{"compound": "CuAl2", "space_group": "Cmcm", "system": "neutral vacancy on the aluminum sublattice (next to 6 Al and 6 Cu), 36-atom simulation cell, Al-rich chemical potentials", "method": "DFT (PBEsol)", "remark": "doubtful", "E_f [eV]": 0.47}
{"compound": "SnSi5C6", "space_group": "P3m1", "system": "neutral vacancy on the carbon sublattice (site 1 of 6), 48-atom supercell, elemental reference states", "method": "DFT (LDA)", "remark": "doubtful: it includes the strain energy of another functional's geometry", "E_f [eV]": 3.07}
{"compound": "ordered Hf0.75Zr0.25O2", "space_group": "P1", "system": "neutral vacancy on the hafnium sublattice (site 1 of 3), 24-atom supercell, elemental reference states", "method": "DFT (PBE)", "E_f [eV]": 15.85}
{"compound": "Ge11Si", "space_group": "P3m1", "system": "neutral vacancy on the germanium sublattice (site 6 of 11), 48-atom simulation cell, Si-rich chemical potentials", "method": "PET-OMat-S (machine-learned potential)", "E_f [eV]": 3.14}
{"compound": "ordered Cd0.5Zn0.5S0.5Se0.5", "space_group": "P3m1", "system": "neutral selenium-on-sulfur antisite defect, biaxial ε∥ = -1.5%, (0001) plane in the ordered lattice's basis, cell size 36 atoms, μi at pure-element values", "method": "DFT (PBE)", "remark": "doubtful: it includes the strain energy of another functional's geometry", "E_f [eV]": 0.35}
{"compound": "Ru3Ta", "space_group": "Pm-3m", "system": "neutral vacancy on the ruthenium sublattice, 32-atom simulation cell, Ta-rich chemical potentials", "method": "DFT (r2SCAN)", "remark": "doubtful: it includes the strain energy of another functional's geometry", "E_f [eV]": 2.04}
{"compound": "GaAl3As4", "space_group": "P1", "system": "neutral Al vacancy (site 3 of 3), 32-atom cell, from the pure elements", "method": "revTPSS", "remark": "doubtful: it includes the strain energy of another functional's geometry", "E_f [eV]": 3.93}
{"compound": "AlB2-type YB2", "space_group": "P6/mmm", "system": "neutral oxygen in an interstitial position, 24-atom simulation cell, Y-rich chemical potentials", "method": "TPSS", "remark": "doubtful: it includes the strain energy of another functional's geometry", "E_f [eV]": -1.95}